Computed values

β-gallium(III) oxide (C2/m, #12), K-on-Ga substitution (K_{Ga}), charge +1, spin 3/2, on the Ga site with 4 O at a mean 1.84 Å, about C1 symmetry, nucleus: Ga with 6 O at 1.88 to 2.11 Å, 5.07 Å from the atom with the most spin by DD-PBE0 on HSE06 geometries (remark: a lower, rearranged state exists) => ⁶⁹Ga nuclear quadrupole coupling eQV_zz/h -23.4 MHz, integrated spin magnetization in the atom's Voronoi volume -0.010 electrons
non-polar orthorhombic (Pbcn) HfO2 with La on 12.5% of the cation sites and compensating vacancies on 3.12% of the O sites, with the dopants filling adjacent cation planes in turn, normal to the polar phase's b axis, stress-free, Hf28La4O62 cell by r²SCAN+rVV10 (remark: not checked against measurements) => E − E_Pca2_1 59.9 meV per formula unit